Cs₂MgGeCl₆ (#225) was studied in GGA-PBEsol, where its formation energy from the elements equals -1.69 eV atom⁻¹.